- AgBC4PN3 (R3m): DFT (PBEsol) (remark: doubtful) mean electron mass 3.24 m_e
- CsYHgSe3 (Cmcm): r2SCAN meta-GGA mean electron mass 0.27 m_e
- GaBN2 (P-6m2): r2SCAN+D3(BJ) mean electron mass 0.63 m_e
- Pb4Sb6S13 (P1), at 1.5 GPa: HISS+SOC mean electron mass 0.31 m_e
- K2SiS3 (C2/m): SG4 mean electron mass 0.86 m_e
- La2CF2 (R-3m): TASK mean electron mass 0.63 m_e
- LiS (P63/mmc), +4.5% biaxial strain in the (0001) plane: vdW-DF3-opt1 mean electron mass 0.64 m_e
- Cd2Be3Te5 (I-4m2): HSE06 hybrid DFT mean electron mass 0.24 m_e
- Ga4Al3As7 (R3), pressurized to 2 GPa: DFT-LDA (remark: doubtful: the result may owe much to the strain of another method's geometry) mean electron mass 0.07 m_e
- AgAl3Bi2Se2 (P-4m2): HSE06 hybrid DFT mean electron mass 0.05 m_e
- C2H8N6NiS2 (P2_1/c), pressurized to 1 GPa: DFT-LDA mean electron mass 2.35 m_e
- strontium pyrotantalate (Sr2Ta2O7) (Cmc2_1): r2SCAN meta-GGA mean electron mass 0.74 m_e
- zirconium disulphide (ZrS2), sheet, lattice fixed to that of SnS2: DFT (PBEsol) mean electron mass 0.47 m_e
- In2Ga2GeO8 (C2/m), -3% biaxial strain parallel to (001), zero out-of-plane strain: r2SCAN meta-GGA mean electron mass 0.28 m_e
- BeCdHgTe3 (P3m1): DFT-LDA mean electron mass 0.06 m_e
- Ga5Al3Te3Se5 (P3m1), pressurized to 0.5 GPa: MVS mean electron mass 0.59 m_e
- Ga4Se3S (P6_3mc), ε_[1-100] = -1.2%, uniaxial: r2SCAN meta-GGA mean electron mass 0.42 m_e
- C18H4F4N4S4 (P-1), pressurized to 2 GPa: r2SCAN+D3(BJ) (remark: doubtful) mean electron mass 1.56 m_e
- Ba2SrZr3O9 (Pm), lattice fixed to that of Ba2SrTi3O9: DFT (PBEsol) mean electron mass 0.59 m_e
- MgScAlTe4 (I-4): r2SCAN meta-GGA mean electron mass 0.57 m_e
- Cs2ScAlF4Cl4 (I4/mmm): SG4 (remark: doubtful) mean electron mass 5.61 m_e
- Lu6TeO12 (R-3): HLE16 mean electron mass 1.26 m_e
- C7H6N2 (P2_1), pressurized to 2 GPa: DFT-LDA (remark: doubtful) mean electron mass 2.87 m_e
- Se (C2221): HSE06+D3(BJ) mean electron mass 0.71 m_e